Calculated properties

1. cubic rubidium [Im3̄m, no. 229]: DFT-PBE DOS within ~0.2 eV of EF 0.892 states/eV per atom, avg. Fermi velocity vF 7.304 10⁵ m/s, intraband plasma frequency ωp (isotropic average) 3.801 eV, bulk resistivity × MFP, directional mean 24.86 10⁻¹⁶ Ω m²; vs observed: plasma energy = 3.65 eV (from optical plasma edge, core polarisation neglected)
2. trigonal BNbV [P3m1, no. 156]: DFT-PBE DOS within ~0.2 eV of EF 0.808 states/eV per atom, avg. Fermi velocity vF 3.091 10⁵ m/s
3. hexagonal Au₂InSn [P6̄m2, no. 187]: DFT (LDA) DOS within ~0.2 eV of EF 0.300 states/eV per atom, avg. Fermi velocity vF 10.64 10⁵ m/s
4. hexagonal BRuZr₂ [P6₃/mmc, no. 194]: DFT (LDA) DOS within ~0.2 eV of EF 0.852 states/eV per atom
5. CsCl-type RuSc: DFT (r2SCAN) DOS within ~0.2 eV of EF 0.793 states/eV per atom, avg. Fermi velocity vF 5.906 10⁵ m/s, intraband plasma frequency ωp (isotropic average) 7.669 eV, bulk resistivity × MFP, directional mean 6.422 10⁻¹⁶ Ω m²
6. NbO [Pm-3m]: SCAN DOS within ~0.2 eV of EF 0.335 states/eV per atom
7. tetragonal diplatinum silicide, -3% (001) biaxial strain: DFT (r2SCAN) DOS within ~0.2 eV of EF 0.232 states/eV per atom, avg. Fermi velocity vF 12.18 10⁵ m/s, intraband plasma frequency ωp (isotropic average) 8.007 eV, in-plane Drude plasma frequency 6.960 eV, intraband plasma frequency ωp (E ∥ c) 9.770 eV, bulk resistivity × MFP, directional mean 9.842 10⁻¹⁶ Ω m²
8. hexagonal lutetium [P6₃/mmc, no. 194], +1% (0001) biaxial strain: revPBE DOS within ~0.2 eV of EF 1.616 states/eV per atom, avg. Fermi velocity vF 3.124 10⁵ m/s
9. rock-salt niobium carbide [Fm3̄m, no. 225], at 2.5 GPa: DFT-PBE DOS within ~0.2 eV of EF 0.369 states/eV per atom, avg. Fermi velocity vF 8.087 10⁵ m/s
10. tetragonal Al₂CuIr [P4/mmm, no. 123]: optB88-vdW DOS within ~0.2 eV of EF 0.276 states/eV per atom, avg. Fermi velocity vF 7.071 10⁵ m/s
11. AlB2-type zirconium diboride [P6/mmm, no. 191]: WC DOS within ~0.2 eV of EF 0.103 states/eV per atom
12. face-centered cubic palladium, -1.2% axial strain in the [001] direction: DFT-PBEsol DOS within ~0.2 eV of EF 2.116 states/eV per atom, avg. Fermi velocity vF 3.006 10⁵ m/s, intraband plasma frequency ωp (isotropic average) 7.488 eV, in-plane Drude plasma frequency 7.508 eV, intraband plasma frequency ωp (E ∥ c) 7.447 eV, bulk resistivity × MFP, directional mean 4.030 10⁻¹⁶ Ω m²; vs observed: unstrained Pd (Fm-3m): plasma energy = 6.5 eV (crystalline, Drude fit), plasma energy = 6.5 eV (crystalline, Drude range up to 0.16 eV, damping 0.16 eV, optical)
13. tetragonal NSi₂ [P4₂/mnm, no. 136]: r2SCAN+SOC DOS within ~0.2 eV of EF 0.241 states/eV per atom
14. δ-titanium hydride: TPSS DOS within ~0.2 eV of EF 0.565 states/eV per atom, avg. Fermi velocity vF 1.959 10⁵ m/s
15. cubic AlMoNbTi [F4̄3m, no. 216], using the TiNbMoRu cell parameters: DFT (LDA) (remark: doubtful) DOS within ~0.2 eV of EF 0.361 states/eV per atom
16. tetragonal ordered Hf₀.₅Zr₀.₅C [P4/mmm, no. 123], using the HfTaC₂ cell parameters: DFT-PBE DOS within ~0.2 eV of EF 0.134 states/eV per atom
17. beta-tin: DFT (r2SCAN) DOS within ~0.2 eV of EF 0.448 states/eV per atom, avg. Fermi velocity vF 13.26 10⁵ m/s, energy relative to the diamond cubic phase 122.8 meV per atom
18. hexagonal nickel selenide: DFT-PBEsol DOS within ~0.2 eV of EF 0.632 states/eV per atom, avg. Fermi velocity vF 4.171 10⁵ m/s, Voigt–Reuss–Hill shear modulus 30.20 GPa, modulus of elasticity (Hill average) 84.43 GPa, elastic stiffness c11 188.5 GPa, elastic stiffness c12 129.9 GPa
19. cubic AgAl₃ [Pm3̄m, no. 221]: rev-vdW-DF2 DOS within ~0.2 eV of EF 0.330 states/eV per atom
20. tetragonal CGe₂Si [P4̄m2, no. 115], -3% (001) biaxial strain: DFT-PBE DOS within ~0.2 eV of EF 0.093 states/eV per atom, E_strain 20.13 meV per atom, average in-plane stress (σxx + σyy)/2 (tensile > 0) -6.535 GPa
21. tetragonal Ni₂Si₂Zr [I4/mmm, no. 139]: DFT (LDA) DOS within ~0.2 eV of EF 0.566 states/eV per atom
22. Ru2GeTa [P4/mmm]: DFT (LDA) DOS within ~0.2 eV of EF 0.977 states/eV per atom, avg. Fermi velocity vF 2.590 10⁵ m/s, largest on-site spin moment 0.000 μ_B
23. rock-salt TiN [Fm-3m], +2.4% uniaxial strain along [001]: DFT-PBE DOS within ~0.2 eV of EF 0.437 states/eV per atom, avg. Fermi velocity vF 6.830 10⁵ m/s, intraband plasma frequency ωp (isotropic average) 7.562 eV, in-plane Drude plasma frequency 7.638 eV, intraband plasma frequency ωp (E ∥ c) 7.407 eV, bulk resistivity × MFP, directional mean 6.084 10⁻¹⁶ Ω m²; vs observed: unstrained TiN (Fm-3m): plasma energy = 7 eV
24. WB2 [R-3m]: rev-vdW-DF2 DOS within ~0.2 eV of EF 0.302 states/eV per atom
25. TiTaC2 [R-3m]: DFT-PBE DOS within ~0.2 eV of EF 0.300 states/eV per atom, avg. Fermi velocity vF 6.736 10⁵ m/s
26. AlB2-type ScB2 [P6/mmm]: revPBE DOS within ~0.2 eV of EF 0.303 states/eV per atom, avg. Fermi velocity vF 6.036 10⁵ m/s
27. cubic trivanadium silicide, at 12 GPa: DFT-PBE DOS within ~0.2 eV of EF 1.474 states/eV per atom
28. L12 Pd₃Y: WC DOS within ~0.2 eV of EF 0.569 states/eV per atom, avg. Fermi velocity vF 4.121 10⁵ m/s
29. L12 Cu₃Pt: DFT (r2SCAN) (remark: doubtful) DOS within ~0.2 eV of EF 0.413 states/eV per atom, avg. Fermi velocity vF 5.681 10⁵ m/s
30. tetragonal Au₂Y [I4/mmm, no. 139]: DFT (LDA) DOS within ~0.2 eV of EF 0.352 states/eV per atom, avg. Fermi velocity vF 6.556 10⁵ m/s
31. cubic LuRu₂Sn [Fm3̄m, no. 225]: DFT (r2SCAN) DOS within ~0.2 eV of EF 1.053 states/eV per atom, avg. Fermi velocity vF 2.851 10⁵ m/s
32. CaAl2Ge2 [P-3m1]: optB88-vdW DOS within ~0.2 eV of EF 0.096 states/eV per atom